Calculated properties

monoclinic HfGeO4 (hafnium germanate) (Pc) | DFT-PBE | mean distance from Ge to its 5 nearest neighbours: 1.885 Å